Formula & Symmetry & System & Functional & Remark & Result \\
\hline
Y4Co4InGa & C2 & spins ferromagnetic & PBEsol & - & average DOS within approximately ±0.2 eV of the Fermi level 0.783 states/eV per atom; spin polarization P close to the Fermi level 3.01 %; largest local spin magnetic moment μ_spin 0.319 μB \\
NiPt4Fe4Mn & No. 99 & - & PBEsol & doubtful & real part of the complex refractive index at 589 nm 3.298; Im(ñ) at 589 nm 4.260 \\
AlNiCoTi & No. 216 & - & r2SCAN & doubtful & magnetic moment per atom 0.50 μ_B/atom \\
Ru3V & No. 139 & - & RPA@PBEsol & doubtful: it includes the strain energy of another functional's geometry & formation energy from the elements -0.07 eV per atom \\